orthorhombic LaBiO2Te (Cmcm, no. 63) was studied in HSE06, where its calculated band gap equals 1.64 eV.
Within r2SCAN, trigonal Mg2OF2 (P-3m1, no. 164) is found to have a magnetic moment of 0.00 μB/atom.
SrTl3 (I4/mmm) was studied in r2SCAN, where its width of the hyperbolic range of photon energy equals 0.00 eV, its chroma C* equals 4, its lightness L* equals 91, its redness a* equals -4, its yellowness b* equals 0.00 and its least plasma energy over polarisations equals 5.58 eV.
Within HSE06, tetragonal ordered Ga0.5Al0.5Cl2 (P4/n, no. 85) is found to have a calculated least direct gap of 5.20 eV.